DFT results

interstitial O at the Σ9 (221)[1-10] symmetric tilt grain boundary in diamond-cubic Si, charge state 0, one solute atom per 1.33 nm² by HSE06 (remark: not checked against measurements) → minimum segregation energy over all sites, relative to an interstitial site in bulk Si (negative if bound) -0.50 eV